First-principles data

| compound | space group | functional | excess enthalpy over a mechanical mixture of Immm K2PtSe2 and Immm K2PtS2 [meV/atom] |
|---|---|---|---|
| K4Pt2Se3S | C2 | r2SCAN+SOC | 4.493 |